Simulation summary

Calculations on GaN in P63mc (wurtzite structure, in biaxial tension in (10-10), equal strains in the plane, free along its normal) with r2SCAN (remark: past the first instability in r2SCAN) yield an in-plane normal stress along [-12-10] at maximum stress (tension positive) of 34.7 GPa, an in-plane normal stress σ ⊥ [-12-10] at σ_max (+ for tension) of 32.5 GPa, a shortest Ga–N bond length at peak stress among bonds present in the unstrained crystal of 1.94 angstrom and a d_max(Ga–N) at peak stress over pairs that are neighbors at zero strain of 2.35 angstrom.